Simulation summary

1. Cu1 P1 Zr4 (space group P4/mcc), neutral Zr_Cu, 24-atom simulation cell: optB88-vdW density of states within about 0.4 eV of the Fermi level 0.881 states/eV per atom
2. YHBrI (space group P-3m1), sheet, 2 layers: r²SCAN+D3(BJ) mean electron effective mass 1.50 electron masses